PdAgF4 [C2/m] | DFT-r2SCAN | magnetic moment: 0.00 μB/atom
NiLaO3 [Pbcm] | DFT-r2SCAN | density: 5.88 g/cm³ | energy above competing phases: 139 meV/atom | cohesive energy: 5.77 eV/atom [experiment: NiLaO3 (rhombohedral, R-3c): density = 7.219 g/cm³]
ReTa3 [Immm] | DFT-PBEsol | shear modulus: 98 GPa | Young's modulus: 261 GPa
Zr2SiSe [Cmcm] | DFT-r2SCAN | bulk modulus: 109 GPa